First-principles data

According to DFT-r2SCAN, CdZn4Te5 [I-4] has a high-frequency dielectric constant ε∞ (r2SCAN) of 7.80.

According to G0W0@r2SCAN (with r2SCAN's spin-orbit coupling added), Mg3Ga2Se6 [P1] has a computed Eg^dir (G0W0+SOC) of 3.25 eV and a computed ΔEg (direct minus fundamental, SOC-corrected G0W0) of 0.00 eV.

At the DFT-r2SCAN level, the (321) surface of Ti4VSi3 [I4/mcm] shows a vacuum work function of 3.98 eV.

According to DFT-r2SCAN, Os5Pt [Cmmm] has a mass per unit volume of 22.31 g cm⁻³, a formation energy ΔEcp relative to the most competing phases of 153 meV per atom, a cohesive energy of 7.56 eV/atom and a DOS(EF) of 0.71 per eV per atom.

At the DFT-r2SCAN level, ZrTa2N4 [Cmcm] shows a net magnetic moment μ of 0.00 Bohr magnetons per atom.

At the DFT-r2SCAN level, Cu4SiP8 (100) [I41/a] shows a specific surface energy of 0.81 J/m2.

According to r2SCAN, calibrated, Y3Ni6Sn5 [Immm] (element: Sn) has an IS (119Sn) of 1.67 mm/s.

At the DFT-r2SCAN level, In3Se4 [R-3m] shows a B0 of 29 GPa.

According to r2SCAN+rVV10, ScNi2Ga (111) [Fm-3m] (nonmagnetic calculation) has a specific surface energy of 1.99 J/m2.

According to DD-r2SCANH with spin-orbit coupling, Cd3(BO3)(PO4) [Pna21] has an offset of the lowest direct gap above the band gap computed with DD-r²SCANH of 0.12 eV.

At the r2SCAN+rVV10 level, ThAsTe [P4/nmm] shows a volume of 27.3 Å^3/atom.

At the DFT-r2SCAN level, Zn3BeSe4 [I-42m] shows a hole effective mass in the heaviest direction of 0.65 m_e, a VB1–VB2 splitting at the VBM of 0.00 eV, a smallest separation ΔE_min to the next band for near-edge hole states of 0.00 eV and an absolute VBM offset between spin channels of 0.00 eV.

At the DFT-r2SCAN level, trirutile Bi2MgO6 (213) shows a valence band maximum below the vacuum level of 6.30 eV.

At the r2SCAN+rVV10 level, the neutral Vac_Sb defect in Li4Rh8SbTe3 [Pm-3m] shows a total magnetic moment change ΔM upon vacancy formation of -4.46 μ_B.

According to DFT-HSE06, BiPtS [P213] has a computed band-gap energy of 0.00 eV.

At the r2SCAN+rVV10 level, Mg3Pd4Sb (0001) [R-3m] shows a specific surface energy of 1.32 J/m2.

According to BEEF-vdW, on RPBE's structures, Nb4NiSi (211) [P4/mcc] has a ΔE_ads of H* (DFT, BEEF-vdW) of -0.84 eV.

According to DFT-r2SCAN, TiW7 [Im-3m] has an average energy of a set of vacancies of 4.02 eV.

According to DFT-r2SCAN, Bi3CoNb12O36 (10-2) [P1] (remark: perhaps lowered by a distortion) has a specific surface energy of 0.77 J/m2.

According to DFT-r2SCAN, Ta2Be17 (11-20) [R-3m] has a specific surface energy of 2.72 J/m2.

At the DFT-r2SCAN level, the neutral Vac_Se defect in AgMg2InSe4 [Pmn21] shows a total magnetic moment change ΔM upon vacancy formation of 0.00 μ_B.

According to r2SCAN+rVV10, FeNb4Se8 [P63/mmc] has a volume of 20.4 Å^3/atom.

According to DFT-r2SCAN, Ba12PtAu6 (0001) [R-3] has a vacuum work function of 2.32 eV.

At the DFT-r2SCAN level, Sc11Ge10 (110) [I4/mmm] shows a vacuum work function of 4.54 eV.

At the DFT-r2SCAN level, Sr2CuSi [Amm2] shows a net magnetic moment μ of 0.12 Bohr magnetons per atom.

At the DFT-r2SCAN level, Mn2As [P4/nmm] shows an elongation of the equilibrium crystal shape of 1, a flatness of the Wulff construction of 1.155, an area-weighted mean surface energy from the Wulff construction of 0.86 J/m2 and a nanoparticle formation energy (size 5 nm) of -0.251 eV/atom.

According to r2SCAN+rVV10, CuHg2InSe4 [Cm] has a mass per unit volume of 7.03 g cm⁻³, a formation energy ΔEcp relative to the most competing phases of 32 meV per atom and a cohesive energy of 2.75 eV/atom.

According to DFT-r2SCAN, Ca2Mn3O8 [R-3m] has a shear modulus G of 68 GPa and a Young's modulus (Y) of 175 GPa.

At the r2SCAN+rVV10 level, Sc4Bi3Te [P63/mmc] shows a volume of 26.4 Å^3/atom.

At the DFT-HSE06 level, K2Cu2SnTe4 [Ibam] shows a computed smallest direct gap of 1.09 eV and a computed band gap including spin-orbit coupling of 0.86 eV.

According to DFT-r2SCAN, Lu4MnS7 (001) [C2/m] has a r2SCAN energy change on adsorption of CH4 without dissociation of -0.24 eV.

According to DFT-r2SCAN, Y3Pd2In3 [P-62m] has a shear modulus G of 34 GPa and a Young's modulus (Y) of 90 GPa.